TaWMo2Se8 (space group Pmm2), neutral Mo self-interstitial (Mo_i), 24 atoms per supercell, pure elements as reference; PBE+D3(BJ); E_form: 3.93 eV
FeCoNi2B4 (space group Pm), neutral Ni on the B site (Ni_B) (site 3 of 4), 32 atoms per supercell, pure elements as reference; LDA; E_form: 2.79 eV
Y2ScInN4 (space group R3m), neutral vacancy on the In sublattice (V_In), 32 atoms per supercell, pure elements as reference; PET-OMat-S (machine-learned potential); E_form: 4.70 eV
Hf3TiC4 (space group R-3m), neutral vacancy on the C sublattice (V_C) (next to 6 Hf), 32 atoms per supercell, pure elements as reference; LDA; E_form: 1.50 eV